Calculations on Cs2RbK(TeO3)2 (P-3m1) with DFT-r2SCAN yield an electron mass (in the ab plane) of 1.1 m_e and an electron mass (along c) of 4.3 m_e.